Simulation summary

When intermetallic W3Al4 (I4/mmm) is calculated with r²SCAN, the elastic constant C33 is 288.8 GPa, the elastic constant C44 is 146.1 GPa and the Poisson's ratio (Hill average) is 0.288.
When intermetallic WPtCd (P4/nmm) is calculated with HSE06, the elastic constant C33 is 206.9 GPa, the elastic constant C44 is 19.59 GPa, the Poisson's ratio (Hill average) is 0.358, the longitudinal speed of sound in a polycrystal is 3.713 km/s, the transverse speed of sound in a polycrystal is 1.744 km/s and the elastic Debye temperature is 228.0 K.
We ran PBEsol on barium lanthanum hafnium oxide (BaLaHf2O5) (P4/mmm) and found that its elastic constant C33 is 210.8 GPa, its elastic constant C44 is 66.11 GPa, its Poisson's ratio (Hill average) is 0.261, its longitudinal speed of sound in a polycrystal is 5.491 km/s, its transverse speed of sound in a polycrystal is 3.124 km/s and its elastic Debye temperature is 421.5 K.
We ran PBEsol on intermetallic Ti2V3Ni (R-3m) and found that its elastic constant C33 is 298.7 GPa, its elastic constant C44 is 78.09 GPa, its Poisson's ratio (Hill average) is 0.316, its longitudinal speed of sound in a polycrystal is 6.647 km/s, its transverse speed of sound in a polycrystal is 3.445 km/s and its elastic Debye temperature is 479.0 K.
When calcium yttrium boride (CaYB4) (P6/mmm) is calculated with HSE06, the elastic constant C33 is 318.9 GPa, the elastic constant C44 is 120.5 GPa, the Poisson's ratio (Hill average) is 0.148, the longitudinal speed of sound in a polycrystal is 9.058 km/s, the transverse speed of sound in a polycrystal is 5.820 km/s and the elastic Debye temperature is 827.8 K.
When Na2LiRhCl6 (R3) is calculated with vdW-DF, the elastic constant C33 is 24.82 GPa, the elastic constant C44 is 6.69 GPa, the Poisson's ratio (Hill average) is 0.274, the longitudinal speed of sound in a polycrystal is 3.502 km/s, the transverse speed of sound in a polycrystal is 1.955 km/s and the elastic Debye temperature is 221.3 K.
When intermetallic BaScAu2Ga2 (P-3m1) is calculated with HSE06, the elastic constant C33 is 106.1 GPa, the elastic constant C44 is 18.88 GPa, the Poisson's ratio (Hill average) is 0.299, the longitudinal speed of sound in a polycrystal is 3.602 km/s, the transverse speed of sound in a polycrystal is 1.930 km/s and the elastic Debye temperature is 224.6 K.
We ran PBEsol on CaSrNI (P-3m1) and found that its elastic constant C33 is 92.76 GPa, its elastic constant C44 is 27.61 GPa, its Poisson's ratio (Hill average) is 0.247, its longitudinal speed of sound in a polycrystal is 4.469 km/s, its transverse speed of sound in a polycrystal is 2.591 km/s and its elastic Debye temperature is 296.6 K.
We ran PBEsol on intermetallic SrMg3Ag2 (P6/mmm) and found that its elastic constant C33 is 83.77 GPa, its elastic constant C44 is 23.98 GPa, its Drude plasma energy (mean over directions) is 5.904 eV, its Drude plasma energy (in the basal plane) is 5.337 eV, its Drude plasma energy (along c) is 6.900 eV and its resistivity times mean free path, ρλ (mean over directions) is 11.57 10⁻¹⁶ Ω m².
We ran PBEsol on sodium tantalum oxide (Na7TaO6) (R3) and found that its elastic constant C33 is 102.4 GPa, its elastic constant C44 is 39.45 GPa and its Poisson's ratio (Hill average) is 0.408.
When molybdenum titanium vanadium carbide (Mo3TiV2C6) (P3m1) is calculated with PBEsol, the elastic constant C33 is 528.9 GPa, the elastic constant C44 is 208.3 GPa, the Poisson's ratio (Hill average) is 0.270, the longitudinal speed of sound in a polycrystal is 8.833 km/s, the transverse speed of sound in a polycrystal is 4.956 km/s and the elastic Debye temperature is 771.6 K.
We ran PBEsol on TaMo7 (P4/mmm) and found that its elastic constant C33 is 472.5 GPa, its elastic constant C44 is 103.2 GPa, its Poisson's ratio (Hill average) is 0.304, its longitudinal speed of sound in a polycrystal is 6.188 km/s, its transverse speed of sound in a polycrystal is 3.286 km/s and its elastic Debye temperature is 437.7 K.